DFT results

## CaZnPH in P63mc, (11-20) surface, 7.9 Å film
r²SCAN results
E_surf: 0.8 J/m2

## Heusler AlCu₂Ti, vanadium-for-Ti substitution, V doping level: 25%
HSE results
remark: doubtful
total spin magnetic moment of the cell: 2.305 Bohr magnetons